Calculated properties

formula; symmetry; case; method; remark; result
amorphous In-Ga oxide (In:Ga = 1:2); -; "In atom (bonded to 6 O; 3.30 Å from the defect) at an O vacancy holding one H (charge +1; as H on metal; the missing O was bonded to 1 In and 3 Ga; nearest metals Ga at 1.9 Å, Ga at 1.9 Å, Ga at 2.2 Å, In at 2.3 Å and Ga at 3.4 Å)"; r2SCAN meta-GGA; "not checked against measurements; a learned potential made the glass; without the cell's charged background, about 0.2 eV higher per unit of positive charge; with the core hole its sign may differ"; "initial-state In 1s binding-energy shift (relative to its element's mean in the defect-free film) -0.05 eV; initial-state In 1s binding-energy shift (relative to the same atom without the defect) 0.18 eV"
cubic Y2O3; -; Ca–Ca defect pair (Ca_Y–Ca_Y), lowest formation energy configuration for each q; HSE06 hybrid DFT; "the pair may not be bound; not checked against measurements"; "transition level above the valence band top at a hydrostatic volume change of -1.5% (0/-2) 1.117 eV; transition level above the valence band top at a hydrostatic volume change of +1.5% (0/-2) 1.125 eV; transition level above the valence band top at -2% biaxial strain in the (001) plane in the most favourable orientation (0/-2) 1.164 eV; transition level above the valence band top at +2% biaxial strain in the (001) plane in the most favourable orientation (0/-2) 1.183 eV; transition level above the valence band top at -1% strain under uniaxial stress along [110] in the most favourable orientation (0/-2) 1.140 eV; transition level above the valence band top at +1% strain under uniaxial stress along [110] in the most favourable orientation (0/-2) 1.138 eV"
wurtzite ZnO; P6_3mc; N–Ga defect pair (N_O–Ga_Zn), charge +1, spin 1/2, about Cs symmetry, nucleus: N with 1 Ga at 1.89 Å and 3 Zn at 1.99 to 2.15 Å, part of the defect and with the most spin; PBEsol on HSE06 geometries; -; "isotropic ¹⁴N hyperfine coupling a 12.7 MHz; axial ¹⁴N hyperfine coupling b (A∥ = a + 2b) 19.8 MHz; quadrupole coupling eQVzz/h of ¹⁴N 2.97 MHz; net spin on the atom (in its Voronoi cell) 0.436 electrons"
anatase TiO2(001) without adsorbates; -; etch step CF3I(g) → CF3 (on 1 O and 1 Ti) + I (on 1 Ti), with the surface's Ti-O parted (CF3I breaking its C-I bond), surface area of 1.28 nm² per cell; HSE06-D3(BJ)//r²SCAN+rVV10; "not checked against measurements; the surface is metastable, as it has a lower form"; "adsorption energy before reaction (negative if bound) -1.07 eV; reaction energy (from the separated reactants to the product) -2.87 eV"
ScAl7N8; Cm; Pt substituting for Sc (Pt_Sc), atomically ordered alloy; G₀W₀@r²SCAN + r²SCAN relaxation energies; "spin-orbit coupling matters here, and is left out; less sure for a partly filled d or f shell; an unsure finite-size correction; the host's gap may be too narrow; not converged with the cell's size; not checked against measurements"; transition level above valence band (-2/-3) 4.55 eV
the gas-phase oxidative addition Ru(CO)4 + HBr → RuHBr(CO)4; -; -; r²SCAN-D4//ωB97X-D3(BJ); the same calculation in ωB97M-V missed its lab check on transition metals' reaction enthalpies; reaction enthalpy at 298 K -150.8 kJ/mol
α-NbO2; I41/a; interstitial B; r2SCAN meta-GGA; this charge state isn't settled; "distance from the B atom to its nearest neighbour, O (charge +7) 1.49 Å; distance from the B atom to its nearest neighbour, O (charge +5) 1.47 Å; distance from the B atom to its nearest neighbour, O (charge +3) 1.47 Å; distance from the B atom to its nearest neighbour, O (charge +2) 1.47 Å"
amorphous ternary oxide containing indium and gallium in a mole ratio of 3 to 1; -; Ga atom (bonded to 6 O at 1.87 to 2.17 Å), sample 5, generated by quenching, no defect introduced; r2SCAN meta-GGA; "such values missed their lab check; a learned potential made the glass"; "quadrupole coupling C_Q of ⁷¹Ga 13.5 MHz; field-gradient asymmetry η 0.65"
TaF5* → TaF4* + F* on Ta-precovered, Al-terminated Al3Ta(110) (17.9 Ta/nm²); -; in-plane cell area 1.4 nm²; harmonic transition-state theory on optB88-vdW//rev-vdW-DF2; "the same calculation in rev-vdW-DF2 missed its lab check on clean surfaces' barriers; may be too fast, as any rise to the separated fragments isn't counted"; log10 of the reaction probability per collision from the gas (300 °C) 0.0
Ni2Al3; P-3m1; Cr migration by the vacancy mechanism, on Ni's site, paired with a vacancy of Ni; PBEsol on r²SCAN geometries; "not checked against measurements; an upper bound; activation energies built on it missed their lab check"; "migration barrier (within the (001) plane) 2.50 eV; upper bound on the migration barrier (in all three dimensions) 2.67 eV; top of the highest hop in which the guest moves (above the lowest guest-vacancy pair) 2.35 eV"
amorphous In-Ga-Zn oxide (In:Ga:Zn = 1:1:2); -; "Zn atom (bonded to 4 O; 2.47 Å from the defect) at interstitial H (charge -1; as a hydroxyl; nearest metals Zn at 2.5 Å, Zn at 2.6 Å, Zn at 2.6 Å, Zn at 2.6 Å and In at 2.7 Å)"; r2SCAN meta-GGA; "not checked against measurements; a learned potential made the glass; it may ionize in a larger cell; metals trap two of the electrons, and in HSE06 such forms are almost never as stable as charge +1; includes a lasting rearrangement of the glass; without the cell's charged background, about 0.2 eV higher per unit of positive charge; with the core hole its sign may differ"; "initial-state Zn 1s binding-energy shift (relative to its element's mean in the defect-free film) -0.47 eV; initial-state Zn 1s binding-energy shift (relative to the same atom without the defect) -0.76 eV"
SiF3-SiH3 + OH⁻ + N(CH3)4⁺ (aqueous Si–Si cleavage, Si cluster model); -; 1 M pre-complexed etchant, +3 explicit H2O, associative route; r²SCAN-D4/SMD//B3LYP-D4; "this method missed its lab check; the change with temperature is unreliable"; log10 of the Eyring rate per bond in s⁻¹ (80 °C, 1 mol/L of preassociated etchant) 2.2
dissociation step *Pt(CH3)2(CO) → *Pt(CH3)2 + *CO on the (111) facet of Pt; -; -; harmonic transition-state theory on rev-vdW-DF2; this method missed its lab check on barriers; "log10 of the forward rate constant in s⁻¹ (200 °C) 9.9; log10 of the forward rate constant in s⁻¹ (300 °C) 10.4; log10 of the forward rate constant in s⁻¹ (400 °C) 10.7; log10 of the backward rate constant in s⁻¹ (300 °C, per site at unit coverages) 7.4"
reaction RhCp(CO)2* → Rh(cyclo[CCHCHCHCH])(CO)2* + H* on Rh(100); -; -; RPBE//rev-vdW-DF2; -; energy of the transition state relative to the gas-phase reactant -1.29 eV
Zn0.67Mg0.33O with 4.17% cation-site Ca doping in the layered-hexagonal (h-BN-type) phase, layers held planar; -; stress-free, Zn30Mg16Ca2O48 SQS supercell, one configuration; r²SCAN+rVV10; -; "effective coordination number of O 4.7; mean bond length of O 2.043 Å"
copper (111) (clean starting surface, added iodine coverage 6.1 nm⁻²); -; recoil ejection of CuI from the surface, kick along the outward normal to the group CuI as a whole with ligands that it shared with its neighbours, which has 9 Cu-Cu and 2 I-Cu bonds to the surface and whose Cu lies 2.22 Å below the highest atom, 0.66 nm² cell at 0 K; r²SCAN+rVV10 on r²SCAN geometries; the same calculation in r2SCAN missed its lab check on differences between elements' cohesive energies; frozen-atom removal energy (to take neutral CuI far away with every atom frozen) 5.23 eV
clean InAs(110); -; "Cl atom (in Cl3Hf; bonded to Hf; Cl-Hf 2.33 Å; one of 2 alike) of the adsorbed product of the step HfCl4 → HfCl3* + Cl*, at a coverage of 0.64/nm²"; r²SCAN ΔSCF on r²SCAN+rVV10 geometries; "not checked against measurements; the product may have lower forms"; "core-level Cl 2p3/2 binding-energy shift (relative to Cl bonded to Hf in gaseous HfCl4) -1.47 eV; initial-state part of the Cl 2p3/2 shift (relative to Cl bonded to Hf in gaseous HfCl4) 0.39 eV; final-state (screening) part of the Cl 2p3/2 shift (relative to Cl bonded to Hf in gaseous HfCl4) -1.86 eV"
amorphous In-Ga-Zn oxide (In:Ga:Zn = 3:2:1); -; "Zn atom (bonded to 4 O; to 5 O without the defect; 2.53 Å from the defect) at an O vacancy (charge +2; the missing O was bonded to 2 In, 1 Ga and 1 Zn; nearest metals In at 2.5 Å, Zn at 2.5 Å, In at 2.6 Å, Ga at 3.1 Å and Ga at 3.1 Å)"; LAK on r²SCAN geometries; "such values missed their lab check; a learned potential made the glass"; quadrupole coupling C_Q of ⁶⁷Zn -32.0 MHz
bare bixbyite In2O3(111); -; band of the In-O stretch of O bonded to In and Mo (2 modes per cell) at the reacting site after the step MoO2Cl2 → MoO2Cl* + Cl*, 1.8 nm² cell; r²SCAN+rVV10; "other bonds also changed, which the equation doesn't show; noisy force constants; the product may have lower forms; less sure, as it couples to atoms that were held"; share of the named motion in the band 74 %
antiparallel-stacked InS bilayer (GaSe structure) in AbbA/CbbC stacking; -; stacking notation starts at the bottom, capitals mark anions; r²SCAN+rVV10; not checked against measurements; energy relative to AbbA BaaB stacking 4.90 meV per unit cell
vapor-phase SnCl4(OH2) splitting into neutral SnCl4 and H2O fragments; -; -; CCSD(T)//ωB97X-D3(BJ); not checked against measurements; bond dissociation energy at 0 K 0.24 eV
alpha-Ge; -; substitutional Hg (Hg_Ge), at the measured lattice, charge -1, spin 1/2, about Cs symmetry, nucleus: Ge with 4 Ge at 2.45 Å, 3.94 Å from the atom with the most spin, mean of 2 alike; r²SCAN on HSE06 geometries; "probably depends on the cell's size; sensitive to the k-mesh; the isotropic part lacks core polarization"; "isotropic ⁷³Ge hyperfine coupling a -6.43 MHz; axial ⁷³Ge hyperfine coupling b (A∥ = a + 2b) -2.10 MHz"
a-In–Ga–Zn–O with cation ratio In:Ga:Zn = 10:1:1; -; "In atom (neighbours O at 2.08, 2.10, 2.17, 2.19 and 2.23 Å; nearest metal Zn at 3.15 Å; 2.33 Å from the defect) at an O vacancy (charge +2; the missing O was bonded to 2 In and 1 Zn; nearest metals Zn at 1.9 Å, In at 2.2 Å, In at 2.3 Å, In at 3.2 Å and In at 3.5 Å)"; HSE06 ΔSCF on r²SCAN geometries; "not checked against measurements; a learned potential made the glass; without the cell's charged background, about 0.2 eV higher per unit of positive charge"; core-level In 3d binding-energy shift (relative to its element's mean in the defect-free film) 0.44 eV
initially bare 4H-SiC(11-20), after adsorbing 7.5 Br per nm²; -; removal of one surface atom as SiBr(g), 1.07 nm² cell; HSE06//r²SCAN+rVV10; "not checked against measurements; an upper bound"; removal energy (at the easiest site found, with any ligands taken from the surface) 3.47 eV
amorphous Al2O3 on amorphous InGa3Zn2O8; -; "In atom (bonded to 6 O at 2.07 to 2.43 Å; bonded to the added O; 5.6 Å into the amorphous InGa3Zn2O8 from the other interface) at interstitial O (charge 0; 6.4 Å into the amorphous InGa3Zn2O8 from the interface) in a stack"; HSE06 hybrid DFT; "one small model of the interface; includes a wider rearrangement of the stack; atoms move off their sites"; intrinsic-atomic-orbital (IAO) charge of In (ground state) 1.24 e
gallium dangling bond back-bonded to three arsenic atoms near the interface of Al2O3 with the (110) surface of In0.5Ga0.5As; -; 1.2 Å into the In0.5Ga0.5As from interface 1, the upper (110) face of In0.5Ga0.5As against Al2O3, total charge 0, reaction: Ga-H → bare Ga + H in a nearby bond; RPBE + transition-state theory with a kT/h prefactor; "one path at one site in one model; the bonds that change differ from those named; an end point may not be fully relaxed; not checked against measurements"; "log10 of the zero-point-corrected forward rate per second (at 125 °C) -2.9; log10 of the zero-point-corrected forward rate per second (at 400 °C) 3.8"
Si(110) with one F on each top Si atom; -; etch step Br(g) → Br (on its neighbour Si), with the surface's Si-Si parted (the first reaction of Br• near the Si-Si chain bond of (*Si)(*SiF)2SiF), surface area of 1.25 nm² per cell; r²SCAN+rVV10; -; length of the new Si-Br bond in the product 2.20 Å
decomposition of surface-bound MoO2Br2 to surface-bound MoO2Br and Br on Mo(321) with 12.6 coadsorbed NH per nm²; -; in-plane cell area 1.11 nm²; r²SCAN+rVV10//rev-vdW-DF2; "the same calculation in rev-vdW-DF2 missed its lab check on clean surfaces' barriers; the clean surface's value is doubtful"; energy of the transition state less that on the clean surface, both relative to the gas 3.04 eV
amorphous In-Ga oxide (In:Ga = 2:1); -; "Ga atom (with a share of the trapped electrons; neighbours O at 1.88, 1.92 and 1.96 Å; nearest metal In at 2.77 Å; 1.6 Å from the defect) at an O vacancy (charge 0; the missing O was bonded to 2 In and 1 Ga; nearest metals Ga at 1.6 Å, In at 2.0 Å, In at 2.6 Å, In at 3.1 Å and In at 3.4 Å)"; r²SCAN ΔSCF; "not checked against measurements; a learned potential made the glass"; core-level Ga 2p binding-energy shift (relative to its element's mean in the defect-free film) -0.49 eV
bilayer of a-Al2O3 on top of a-SiO2; -; "O atom (bonded to 3 Al at 1.75 to 1.88 Å; 4.2 Å from the defect's centre; 5.3 Å into the amorphous Al2O3 from the other interface) at interstitial H (charge +1; 5.1 Å into the amorphous Al2O3 from the interface) in a stack"; HSE06 hybrid DFT; "one small model of the interface; includes a wider rearrangement of the stack"; intrinsic-atomic-orbital (IAO) charge of O (ground state) -0.87 e
gas-phase oxygen atom transfer reaction Ir(CH2CHCH2)(CO)2 + N2O → IrO(CH2CHCH2)(CO)2 + N2; -; -; ωB97M-V//ωB97X-D3(BJ); "this method missed its lab check on activation energies; a far lower saddle may exist"; transition-state enthalpy at 298 K (relative to the separated reactants, singlet path, step 1 of 2) 177.6 kJ/mol
amorphous ternary oxide containing indium and gallium in a mole ratio of 1 to 1; -; "In atom (with a share of the trapped electrons; neighbours O at 2.02, 2.09 and 2.23 Å; nearest metal Ga at 2.69 Å; 1.57 Å from the defect) at an O vacancy holding one H (charge -1; as H on metal; the missing O was bonded to 3 In and 1 Ga; nearest metals In at 1.6 Å, Ga at 1.7 Å, In at 2.4 Å, In at 2.4 Å and Ga at 3.6 Å)"; r2SCAN meta-GGA; "a learned potential made the glass; metals trap two of the electrons, and in HSE06 such forms are almost never as stable as charge +1"; gain of s electrons in the atom's sphere (relative to the same atom without the defect) 0.12